Calculated properties

At the rev-vdW-DF2 level, the reaction CCCH2CH2C(O)O* → CCCH2CH2CO* + O* on Ir(100) (remark: this method missed its lab check) shows a transition-state energy relative to the adsorbed reactant of 0.31 eV.
According to r²SCAN+rVV10//rev-vdW-DF2, the reaction AlCpI2* → AlI2* + (Cp)* on Al-terminated Ni2Al3(10-11) (remark: the same calculation in rev-vdW-DF2 missed its lab check; an adsorbate's ring lies on the surface, and has nearly left its metal) has a transition-state energy relative to the adsorbed reactant of 0.45 eV.
At the optB88-vdW//rev-vdW-DF2 level, the reaction Mo(CH2CHCH2)Cp(CO)2* → Mo(CH2CHCH2)Cp(CO)* + CO* on Mo(321) (remark: the same calculation in rev-vdW-DF2 missed its lab check; an adsorbate's ring lies on the surface, and has nearly left its metal) shows a transition-state energy relative to the adsorbed reactant of 0.46 eV.
At the RPBE//rev-vdW-DF2 level, the reaction Ru(Me-amd)2(CO)2* → Ru(Me-amd)2(CO)* + CO* on Ru(0001) precovered with 5.0 CH3 per nm² (1.59 nm² cell, Me-amd: N,N'-dimethylacetamidinate) (remark: the reactant is unbound in this method, so this means little) shows a transition-state energy relative to the adsorbed reactant of 0.51 eV.
According to r²SCAN+rVV10//rev-vdW-DF2, the reaction Rh(EtCp)(chd)* → Rh(EtCp)* + chd* on Rh(211) precovered with 7.9 NH per nm² (1.78 nm² cell, chd: 1,3-cyclohexadiene) (remark: the same calculation in rev-vdW-DF2 missed its lab check on clean surfaces' barriers; the slab's lower magnetic state isn't used) has a transition-state energy relative to the adsorbed reactant of 0.75 eV.
According to rev-vdW-DF2, the reaction Al(CH3)3I* → Al(CH3)3* + I* on Al-terminated D023-ZrAl3(110) (remark: this method missed its lab check; an adsorbate has partly split; only an estimate, as no saddle converged) has a transition-state energy relative to the adsorbed reactant of 0.13 eV.
At the rev-vdW-DF2 level, the reaction MoH2Cp2* → MoHCp2* + H* on Si-terminated tetragonal MoSi2(112) precovered with 3.6 N(CH3)2 per nm² (1.65 nm² cell) (remark: this method missed its lab check on clean surfaces' barriers) shows a transition-state energy relative to the adsorbed reactant of 0.73 eV.
At the RPBE//rev-vdW-DF2 level, the reaction Al(iPr-amd)(CH3)* → Al(iPr-amd)* + CH3* on Al-terminated NiAl(100) (iPr-amd: N,N'-diisopropylacetamidinate) (remark: a much lower path may exist) shows a transition-state energy relative to the adsorbed reactant of 0.20 eV.
According to optB88-vdW//rev-vdW-DF2, the reaction Hf(N(CH3)2)2CpN* → Hf(N(CH3)2)2(Cp)* + N* on Hf/N-terminated HfN(100) (remark: the same calculation in rev-vdW-DF2 missed its lab check; only an estimate, as no saddle converged) has a transition-state energy relative to the adsorbed reactant of 2.27 eV.
According to rev-vdW-DF2, the reaction Co(CH2CHCH2)(CO)3* → Co(CH2CHCH)(CO)3* + H* on Si-terminated CoSi2(111) precovered with 2.7 N(CH3)2 per nm² (1.49 nm² cell) (remark: this method missed its lab check on clean surfaces' barriers) has a transition-state energy relative to the adsorbed reactant of 0.31 eV.
At the RPBE//rev-vdW-DF2 level, the reaction AlCl2* → AlCl* + Cl* on Al/Cu-terminated θ-CuAl2(101) shows a transition-state energy relative to the adsorbed reactant of 0.30 eV.
According to r²SCAN+rVV10//rev-vdW-DF2, the reaction SiH3CH3* → CH3* + SiH3* on Ni/Si-terminated NiSi(111) precovered with 2.6 Si per nm² (1.16 nm² cell) (remark: the same calculation in rev-vdW-DF2 missed its lab check on clean surfaces' barriers) has a transition-state energy relative to the adsorbed reactant of 1.42 eV, a reverse barrier referenced to the products adsorbed separately of 2.36 eV and a TS energy vs. gas-phase reactant of 1.11 eV.
According to rev-vdW-DF2, cyclo[CH(SiI2)CHCHCHCH]* → Cp(ads) + SiI2* on the Si-terminated (110) surface of Mo5Si3 (remark: this method missed its lab check) has a transition-state energy relative to the adsorbed reactant of 0.92 eV.
At the r²SCAN+rVV10//rev-vdW-DF2 level, the elementary step cyclo[C(CH3)(SiCl)CHCHCHCH]* → (MeCp)* + SiCl* on Si-terminated (210) HfSi in the b < c < a axis convention (remark: the same calculation in rev-vdW-DF2 missed its lab check; a lower path, on which other bonds change too, may exist) shows a transition-state energy relative to the adsorbed reactant of 0.77 eV.
At the optB88-vdW//rev-vdW-DF2 level, the dissociation of adsorbed Cp into cyclo[CCHCHCHCH]* and H* on the Si/Ti-terminated Ti5Si3(0001) surface (remark: the same calculation in rev-vdW-DF2 missed its lab check; the program warned about an electronic state) shows a transition-state energy relative to the adsorbed reactant of 0.82 eV.
At the rev-vdW-DF2 level, the reaction Si2H6* → SiH3SiH2* + H* on Si-terminated PtSi(011) (axes b < a < c) precovered with 3.8 CH2CHCH2 per nm² (1.58 nm² cell) (remark: this method missed its lab check on clean surfaces' barriers; the saddle has no imaginary mode on a rigid slab; the barrier may be too low, as DFT didn't follow the whole path) shows a transition-state energy relative to the adsorbed reactant of 0.58 eV, a reverse barrier referenced to the products adsorbed separately of 1.15 eV and a TS energy vs. gas-phase reactant of 0.20 eV.